Calculated properties

Si-O bond breaking by H2O in the water-solvated Si(OH)$_{3}$-OSi(OH)$_{3}$ cluster model of SiO$_{2}$, +3 explicit H2O, pure H2O, associative by PBE0-D3(BJ)/SMD//B3LYP-D4 (remark: this method missed its lab check; the change with temperature is unreliable) -> log10 of the reaction rate per bond in 1/s from the Eyring equation for pure water at 80 °C 0.5, log10 of the reaction rate per bond in 1/s from the Eyring equation for pure water at 160 °C 0.8
GeH(GeH$_{3}$)(SiH$_{3}$)-SiH$_{3}$ + H$_{2}$O$_{2}$ reaction in water (Ge–Si bond oxidation, cluster model of SiGe), explicit solvation by 3 extra waters, 1 molar etchant, oxidation in more than one elementary step by ωB97M-V/C-PCM//B3LYP-D4 (remark: this method missed its lab check; the change with temperature is unreliable; ωB97M-V's barriers for Ge and SiGe are far above those from measured etch rates) -> log10 of the Eyring rate constant per bond (s⁻¹) at 80 °C and 1 M etchant -7.9
the aqueous cleavage of the Si-H bond of Si(GeH3)(OH)2-H (a cluster model of SiGe) by OH⁻, 3 further explicit waters, etchant at 1 mol/L, associative path by r2SCAN-D4/SMD//B3LYP-D4 (remark: this method missed its lab check; the change with temperature is unreliable) -> log10 of the Eyring rate constant per bond (s⁻¹) at 80 °C and 1 M etchant 5.4
SiH-Si bond cleavage on model Si(100) (under the dimer of a Si9 cage, H caps, etchant: HF$_{2}$⁻, solvent: water), reactants plus 3 explicit H2O, etchant conc. 1 M, direct non-adduct route by LC-ωPBE-D3(BJ)/SMD//B3LYP-D4 (remark: this method missed its lab check; the change with temperature is unreliable; a lower path may exist) -> log10 of the Eyring rate constant per bond (s⁻¹) at 80 °C and 1 M etchant -8.8
H$_{2}$PO$_{4}$⁻-promoted hydrolytic scission of the Si–N bond of the Si3N4 model cluster Si(OH)$_{3}$-N(SiH$_{3}$)$_{2}$ in water, plus 3 explicit H2O, etchant conc. 1 M, proceeding associatively by ωB97M-V/C-PCM//B3LYP-D4 (remark: this method missed its lab check; the change with temperature is unreliable; ωB97M-V's Si-N barriers are far below those from measured etch rates) -> log10 of the Eyring rate constant per bond (s⁻¹) at 80 °C and 1 M etchant -0.9, log10 of the Eyring rate constant per bond (s⁻¹) at 160 °C and 1 M etchant -0.3
silicon oxidation by aqueous H$_{2}$O$_{2}$ in the cluster approximation (Si-Si bond of Si(OH)$_{3}$-SiH$_{3}$), explicit solvation by 2 extra waters, 1 molar etchant, oxidation in more than one elementary step by r2SCAN-D4/SMD//B3LYP-D4 (remark: this method missed its lab check; the change with temperature is unreliable) -> log10 of the Eyring rate constant per bond (s⁻¹) at 80 °C and 1 M etchant 2.1
aqueous cleavage of the Si-O bond of Si(CH3)3-OSiH3 (a cluster model of a low-k organosilicate) by water (helped by H2PO4⁻), reactants plus 3 explicit H2O, etchant conc. 1 M, direct non-adduct route by LC-ωPBE-D3(BJ)/SMD//B3LYP-D4 (remark: this method missed its lab check; the change with temperature is unreliable) -> log10 of the Eyring rate constant per bond (s⁻¹) at 80 °C and 1 M etchant -7.3, log10 of the Eyring rate constant per bond (s⁻¹) at 160 °C and 1 M etchant -5.1
Ge-H bond oxidation by aqueous HO$_{2}$⁻ (SiGe cluster model GeH(SiH$_{3}$)F-H), explicit solvation by 3 extra waters, 1 molar etchant, oxidation in more than one elementary step by r2SCAN-D4/SMD//B3LYP-D4 (remark: this method missed its lab check; the change with temperature is unreliable; ωB97M-V's barriers for Ge and SiGe are far above those from measured etch rates) -> log10 of the Eyring rate constant per bond (s⁻¹) at 80 °C and 1 M etchant 2.4
aqueous cleavage of the Ti-N bond of Ti(NH2)3-NHTi(NH2)3 (a cluster model of a nitrogen-rich nitride of Ti) by H3PO4, plus 3 explicit H2O, etchant conc. 1 M, route beginning with attachment of the incoming group to the metal by PBE0-D3(BJ)/SMD//B3LYP-D4 (remark: this method missed its lab check; the change with temperature is unreliable; rough, as its top isn't a saddle; the metal has fewer neighbors than in many solids, so may react far more easily than its film; the metal may hold too few waters; ωB97M-V's barriers on metals are below measured ones; forms with a further bridge, which can be much lower, were left out) -> log10 of the Eyring rate constant per bond (s⁻¹) at 80 °C and 1 M etchant 5.3, log10 of the Eyring rate constant per bond (s⁻¹) at 160 °C and 1 M etchant 6.7
H$_{3}$PO$_{4}$-induced splitting of Sn(OH)$_{3}$-OSn(OH)$_{3}$ (SnO$_{2}$ model cluster) at its Sn–O bond under aqueous conditions, plus 3 explicit H2O, etchant conc. 1 M, route beginning with attachment of the incoming group to the metal by r2SCAN-D4/SMD//B3LYP-D4 (remark: this method missed its lab check; the change with temperature is unreliable; rough, as its top isn't a saddle; the metal has fewer neighbors than in many solids, so may react far more easily than its film; the metal may hold too few waters; ωB97M-V's barriers on metals are below measured ones; forms with a further bridge, which can be much lower, were left out) -> log10 of the Eyring rate constant per bond (s⁻¹) at 80 °C and 1 M etchant 6.6, log10 of the Eyring rate constant per bond (s⁻¹) at 160 °C and 1 M etchant 7.7
the aqueous cleavage of the Si-O bond of Si(OSiH3)2(OH)-OSiH3 (a cluster model of SiO2) by water (helped by F⁻), 3 further explicit waters, etchant at 1 mol/L, associative path by LC-ωPBE-D3(BJ)/SMD//B3LYP-D4 (remark: this method missed its lab check; the change with temperature is unreliable) -> log10 of the Eyring rate constant per bond (s⁻¹) at 80 °C and 1 M etchant 0.2
Si-O bond cleavage in Si(OH)$_{3}$-OH by HF in aqueous solution, 1 further explicit water, etchant at 1 mol/L, associative path by ωB97M-V/C-PCM//B3LYP-D4 (remark: this method missed its lab check; the change with temperature is unreliable) -> log10 of the Eyring rate constant per bond (s⁻¹) at 80 °C and 1 M etchant -1.3
Ge–Si bond cleavage in Ge(SiH$_{3}$)$_{2}$F-SiH$_{3}$ (a cluster model of SiGe) by HF$_{2}$⁻ in aqueous solution, reactants plus 3 explicit H2O, etchant conc. 1 M, direct non-adduct route by PBE0-D3(BJ)/SMD//B3LYP-D4 (remark: this method missed its lab check; the change with temperature is unreliable; ωB97M-V's barriers for Ge and SiGe are far above those from measured etch rates) -> log10 of the Eyring rate constant per bond (s⁻¹) at 80 °C and 1 M etchant -11.3
hydrolytic cleavage by H$_{3}$O⁺(aq) of the Si–O bond in Si(NH$_{2}$)(OH)$_{2}$-OSiH$_{3}$ (a molecular model of SiO_xN_y), plus 3 explicit H2O, etchant conc. 1 M, proceeding associatively by ωB97M-V/C-PCM//B3LYP-D4 (remark: this method missed its lab check; the change with temperature is unreliable; probably overstates the barrier, as another protonated group would leave first) -> log10 of the Eyring rate constant per bond (s⁻¹) at 80 °C and 1 M etchant 8.1, log10 of the Eyring rate constant per bond (s⁻¹) at 160 °C and 1 M etchant 7.3
aqueous cleavage of the Si-Si bond of SiH3-SiH3 (a cluster model of silicon) by HF with HCl, reactants plus 3 explicit H2O, preformed etchant complex conc. 1 M, direct non-adduct route by DLPNO-CCSD(T)/CBS//B3LYP-D4 plus ωB97M-V/SMD solvation (remark: this method missed its lab check; the change with temperature is unreliable) -> log10 of the Eyring rate constant per bond (s⁻¹) at 80 °C and 1 M preassociated etchant -5.7
aqueous oxidation of the Si-H bond of Si(OH)-H on an edge of a ten-atom cage cut from silicon and capped with H, as on a (100) face (a cluster model of silicon) by H2O2, explicit solvation by 3 extra waters, 1 molar etchant, oxidation in more than one elementary step by r2SCAN-D4/SMD//B3LYP-D4 (remark: this method missed its lab check; the change with temperature is unreliable) -> log10 of the Eyring rate constant per bond (s⁻¹) at 80 °C and 1 M etchant 1.1
Si–O bond cleavage in Si(OH)$_{2}$F-OSi(OH)$_{3}$ (a cluster model of SiO$_{2}$) by H$_{2}$F$_{3}$⁻ in aqueous solution, plus 3 explicit H2O, etchant conc. 1 M, proceeding associatively by LC-ωPBE-D3(BJ)/SMD//B3LYP-D4 (remark: this method missed its lab check; the change with temperature is unreliable) -> log10 of the Eyring rate constant per bond (s⁻¹) at 80 °C and 1 M etchant 6.0
H$_{3}$PO$_{4}$-facilitated water attack on cluster-modeled SiO$_{2}$ (Si(OH)$_{2}$F-OSiH$_{3}$) with Si-O bond rupture in an aqueous medium, plus 3 explicit H2O, etchant conc. 1 M, proceeding associatively by DLPNO-CCSD(T)/CBS//B3LYP-D4 plus ωB97M-V/SMD solvation (remark: this method missed its lab check; the change with temperature is unreliable) -> log10 of the Eyring rate constant per bond (s⁻¹) at 80 °C and 1 M etchant 0.7, log10 of the Eyring rate constant per bond (s⁻¹) at 160 °C and 1 M etchant 0.8
the aqueous cleavage of the Si-N bond of Si(OH)3-NHSiF3 (a cluster model of silicon nitride) by F⁻, 3 further explicit waters, etchant at 1 mol/L, associative path by r2SCAN-D4/SMD//B3LYP-D4 (remark: this method missed its lab check; the change with temperature is unreliable; ωB97M-V's Si-N barriers are far below those from measured etch rates) -> log10 of the Eyring rate constant per bond (s⁻¹) at 80 °C and 1 M etchant 1.5
aqueous oxidation of the Si-Si bond of Si(SiH3)2(OH)-SiH3 (a cluster model of silicon) by H2O2 with H3O⁺, microsolvated by 3 additional waters, 1 M etchant with its components preassociated, oxidation in a single step by ωB97M-V/C-PCM//B3LYP-D4 (remark: this method missed its lab check; the change with temperature is unreliable) -> log10 of the Eyring rate constant per bond (s⁻¹) at 80 °C and 1 M preassociated etchant -5.2
Si(NHSiH$_{3}$)$_{2}$(OH)-NHSiH$_{3}$ + H2O reaction in aqueous solution (Si–N cleavage, silicon nitride cluster model), extra explicit H2O: 3, medium: pure water, mechanism: direct with no adduct by DLPNO-CCSD(T)/CBS//B3LYP-D4 plus ωB97M-V/SMD solvation (remark: this method missed its lab check; the change with temperature is unreliable; ωB97M-V's Si-N barriers are far below those from measured etch rates) -> log10 of the reaction rate per bond in 1/s from the Eyring equation for pure water at 80 °C -5.0, log10 of the reaction rate per bond in 1/s from the Eyring equation for pure water at 160 °C -3.3
the aqueous cleavage of the Si-F bond of Si(OH)3-F by HO2⁻ (keeping its O-O bond), 3 further explicit waters, etchant at 1 mol/L, associative path by DLPNO-CCSD(T)/CBS//B3LYP-D4 plus ωB97M-V/SMD solvation (remark: this method missed its lab check; the change with temperature is unreliable) -> log10 of the Eyring rate constant per bond (s⁻¹) at 80 °C and 1 M etchant 7.9
acid hydrolysis of the Si–O bond in Si(OH)$_{3}$-OHf(OH)$_{3}$ (hafnium silicate cluster model) with H$_{3}$O⁺ in aqueous solution, plus 3 explicit H2O, etchant conc. 1 M, proceeding associatively by ωB97M-V/C-PCM//B3LYP-D4 (remark: this method missed its lab check; the change with temperature is unreliable; the metal has fewer neighbors than in many solids, so may react far more easily than its film; the metal may hold too few waters; forms with a further bridge, which can be much lower, were left out) -> log10 of the Eyring rate constant per bond (s⁻¹) at 80 °C and 1 M etchant 1.5, log10 of the Eyring rate constant per bond (s⁻¹) at 160 °C and 1 M etchant 3.5
the aqueous cleavage of the Si-N bond of Si(NHSiH3)3-NH2 (a cluster model of silicon nitride) by NH2OH (by its O), 3 further explicit waters, etchant at 1 mol/L, associative path by ωB97M-V/C-PCM//B3LYP-D4 (remark: this method missed its lab check; the change with temperature is unreliable; ωB97M-V's Si-N barriers are far below those from measured etch rates) -> log10 of the Eyring rate constant per bond (s⁻¹) at 80 °C and 1 M etchant -1.7
aqueous cleavage of the Si-Si bond of SiF-Si under the dimer of a nine-atom cage cut from Si(100) and capped with H (a cluster model of silicon) by water, extra explicit H2O: 3, medium: pure water, mechanism: direct with no adduct by LC-ωPBE-D3(BJ)/SMD//B3LYP-D4 (remark: this method missed its lab check; the change with temperature is unreliable; a structure keeps a stray imaginary mode; the vibrations don't confirm a saddle; a lower path may exist) -> log10 of the reaction rate per bond in 1/s from the Eyring equation for pure water at 80 °C -5.0, log10 of the reaction rate per bond in 1/s from the Eyring equation for pure water at 160 °C -3.3
hydrolytic cleavage of the silicon–oxygen bond of the SiO$_{2}$ model compound Si(OSiH$_{3}$)(OH)$_{2}$-OSiH$_{3}$ by H$_{3}$O⁺ in aqueous acid, plus 3 explicit H2O, etchant conc. 1 M, proceeding associatively by LC-ωPBE-D3(BJ)/SMD//B3LYP-D4 (remark: this method missed its lab check; the change with temperature is unreliable; probably too high, as the hydronium must stay beside the bond) -> log10 of the Eyring rate constant per bond (s⁻¹) at 80 °C and 1 M etchant -1.7, log10 of the Eyring rate constant per bond (s⁻¹) at 160 °C and 1 M etchant -1.0
Ge-H oxidation of the Ge model cluster GeH$_{2}$(GeH$_{3}$)-H by HO$_{2}$⁻(aq), 3 additional explicit water molecules, 1 M etchant, single-step oxidation by PBE0-D3(BJ)/SMD//B3LYP-D4 (remark: this method missed its lab check; the change with temperature is unreliable; B3LYP-D4 and ωB97M-V disagree, so the saddle may be misplaced; ωB97M-V's barriers for Ge and SiGe are far above those from measured etch rates) -> log10 of the Eyring rate constant per bond (s⁻¹) at 80 °C and 1 M etchant -5.2
oxidation of the Ge–Ge bond in the germanium cluster model GeF$_{3}$–GeH$_{3}$ by HO$_{2}$⁻ in aqueous solution, explicit solvation by 3 extra waters, 1 molar etchant, oxidation in more than one elementary step by LC-ωPBE-D3(BJ)/SMD//B3LYP-D4 (remark: this method missed its lab check; the change with temperature is unreliable; ωB97M-V's barriers for Ge and SiGe are far above those from measured etch rates) -> log10 of the Eyring rate constant per bond (s⁻¹) at 80 °C and 1 M etchant -5.6
SiH$_{2}$(OH)-Ge(GeH$_{3}$)$_{3}$ + H$_{2}$O$_{2}$ reaction in water (Si–Ge bond oxidation, cluster model of SiGe), explicit solvation by 3 extra waters, 1 molar etchant, oxidation in more than one elementary step by ωB97M-V/C-PCM//B3LYP-D4 (remark: this method missed its lab check; the change with temperature is unreliable; ωB97M-V's barriers for Ge and SiGe are far above those from measured etch rates) -> log10 of the Eyring rate constant per bond (s⁻¹) at 80 °C and 1 M etchant -3.3
the aqueous cleavage of the Si-Ge bond of SiH2F-GeH3 (a cluster model of SiGe) by F⁻, 3 further explicit waters, etchant at 1 mol/L, associative path by PBE0-D3(BJ)/SMD//B3LYP-D4 (remark: this method missed its lab check; the change with temperature is unreliable; ωB97M-V's barriers for Ge and SiGe are far above those from measured etch rates) -> log10 of the Eyring rate constant per bond (s⁻¹) at 80 °C and 1 M etchant 3.3
aqueous cleavage of the Si-N bond of Si(OH)-NH at a corner of the cage Si4(NH)6, whose other corners bear H (a cluster model of silicon nitride) by water, extra explicit H2O: 3, medium: pure water, mechanism: direct with no adduct by ωB97M-V/C-PCM//B3LYP-D4 (remark: this method missed its lab check; the change with temperature is unreliable; ωB97M-V's Si-N barriers are far below those from measured etch rates) -> log10 of the reaction rate per bond in 1/s from the Eyring equation for pure water at 80 °C 1.8, log10 of the reaction rate per bond in 1/s from the Eyring equation for pure water at 160 °C 2.2
Si–N bond cleavage by HF together with H$_{3}$O⁺ in the silicon nitride cluster model Si(NHSiH$_{3}$)$_{3}$-NH$_{2}$ in aqueous solution, 3 extra explicit H2O, [preassociated etchant] = 1 M, associative mechanism by r2SCAN-D4/SMD//B3LYP-D4 (remark: this method missed its lab check; the change with temperature is unreliable; ωB97M-V's Si-N barriers are far below those from measured etch rates) -> log10 of the Eyring rate constant per bond (s⁻¹) at 80 °C and 1 M preassociated etchant 6.5